Na3Ag2HP4O14 (space group P-1) by r²SCAN → magnetic moment 0.00 μB per atom
rhombohedral Rb₃TaTeSe₃ (space group R3m, #160) by r²SCAN+rVV10 → mean Bader basin volume (Rb) 29.9 Å³, mean Bader basin volume (Ta) 16.9 Å³, mean Bader basin volume (Te) 52.0 Å³, mean Bader basin volume (Se) 44.0 Å³
La14InSn (space group P4/mmm) by r²SCAN → nearest neighbours (La–La) 3.61 Å, nearest neighbours (La–Sn) 3.61 Å, nearest neighbours (La–In) 3.62 Å
rhombohedral TlCrS₂ (space group R3m, #160) by r²SCAN shifted to the HSE06 gap → refractive index at 589 nm (across c) 3.70, refractive index at 589 nm (along c) 4.24
hexagonal SrCuSb (space group P-6m2, #187) by r²SCAN+rVV10 → states at the Fermi level 0.21 per eV per atom
monoclinic SrCa₆Rh (space group C2/c, #15) by r²SCAN → states at the Fermi level 0.69 per eV per atom
orthorhombic ScAlSe₃ (space group Pnma, #62) by r²SCAN+rVV10 → quadrupole coupling size (Al) 1.67 MHz, highest NQR line (Al) 0.459 MHz
Sr2SnSe3 (space group C2/c) by r²SCAN+rVV10 shifted to the HSE06 gap → refractive index at 589 nm (nearly perpendicular to the bc plane) 2.90, refractive index at 589 nm (at 3° from c) 2.91, refractive index at 589 nm (along b) 3.94
rhombohedral Sc₈Ge₃Te₄S (space group R-3m, #166) by r²SCAN → interband ε2 (0.5 eV) 3.2, interband ε2 (0.75 eV) 3.4, interband ε2 (1 eV) 7.5, interband ε2 (1.25 eV) 11, interband ε2 (1.5 eV) 13, interband ε2 (2 eV) 13
C4H10O2SSn (space group Pnma) by r²SCAN+rVV10 → electrons per atom (filled shells, C 2p) 3.0, band centre from the valence band top (filled shells, C 2p) -4.21 eV, electrons per atom (filled shells, O 2p) 4.7, band centre from the valence band top (filled shells, O 2p) -3.69 eV, electrons per atom (filled shells, S 3p) 4.6, band centre from the valence band top (filled shells, S 3p) -1.59 eV
tetragonal Mg₂Rh₅ZnSi₂ (space group P4/mbm, #127) by r²SCAN → states at the Fermi level per eV per atom of its element (Rh 4d) 0.35, states at the Fermi level per eV per atom of its element (Zn 3d) 0.008, states at the Fermi level per eV per atom of its element (Si 3p) 0.21
Pd2AuZn (space group Fm-3m) by r²SCAN → mean Bader charge (Pd) -0.15 e, mean Bader charge (Au) -0.27 e, mean Bader charge (Zn) 0.57 e